Computed values

Formula	Symmetry	System	Functional	Remark	a_iso(²⁷Al) [MHz]	Axial part b of the aluminum-27 hyperfine interaction (A∥ = A_iso + 2b) [MHz]
alpha-Al2O3	-	point defect V_Al, charge +1, spin 1, about C1 symmetry, nucleus: Al with 6 O at 1.84 to 2.01 Å, 1.87 Å from the atom with the most spin, mean of 2 alike	DD-PBE0 on HSE06 geometries	the state is in doubt; the isotropic part lacks core polarization	-10.1	0.68
AlN	-	point defect P_Al, charge -3, spin 1/2, about C1 symmetry, nucleus: Al with 4 N at 1.82 to 1.89 Å, 3.13 Å from the atom with the most spin	r²SCAN on HSE06 geometries	this charge is never the stable one; the isotropic part lacks core polarization	44.2	2.62
rutile (TiO2)	-	point defect Al_Ti, charge +1, spin 1, about Cs symmetry, nucleus: Al with 6 O at 1.87 to 1.95 Å, part of the defect, 1.95 Å from the atom with the most spin	r²SCAN on HSE06 geometries	the isotropic part lacks core polarization	-19.1	-0.48
beta-Si3N4	P63/m	Al on Si's site next to interstitial O, charge +1, spin 1, about C1 symmetry, nucleus: Al with 4 N at 1.79 to 1.95 Å and 1 O at 1.92 Å, part of the defect, 1.88 Å from the atom with the most spin	PBEsol on HSE06 geometries	the isotropic part lacks core polarization	-14.8	-0.19